Q: What does PET-OMat-S (machine-learned potential) give for the Fe-Cu-Al-Ga compound Fe2CuAl2Ga (space group I4/mmm)?
A: The formation energy is -0.2 eV/atom.